Within HSE06 (relaxed in HSE06), an interstitial O2 molecule in amorphous Ga-Zn oxide (Ga:Zn = 5:1) (mean over sites beside voids) (remark: a learned potential made the glass; not checked against measurements, and a related check on crystals missed) is found to have a transition level below conduction band (0/-2) of 1.02 eV, a transition level below conduction band (0/-1) of 1.14 eV and a transition level below conduction band (-1/-2) of 0.91 eV.
Within HISS, self-trapped holes (a peroxide at charge +2) in amorphous In-Ga oxide (In:Ga = 1:5) (arithmetic mean over sites at the VB maximum) (remark: a learned potential made the glass; not checked against measurements, and a related check on crystals missed) is found to have a transition level below conduction band (+2/0) of 2.60 eV and a transition level above valence band (+2/0) of 1.51 eV.
O_i in amorphous InGaZnO4 with a low mass density of 4.75 g/cm³ (where the defect of charge 0 is a peroxide species, first O coordinated to Zn at 1.92 Å and In at 2.20 Å, second to In at 2.14 and 2.31 Å) was studied in HSE06 (relaxed in HSE06) (remark: a learned potential made the glass; not checked against measurements, and a related check on crystals missed; the RPA puts such levels lower in energy; one site in one model; includes a lasting rearrangement of the glass), where its transition level below conduction band (0/-2) equals 0.85 eV.